Simulation summary

Crystal; Symmetry; Functional; Mixing enthalpy with respect to Imm2 SnSi3 and Imm2 SnGe3 [meV atom⁻¹]
Sn2SiGe5; #8; HSE06; 7.863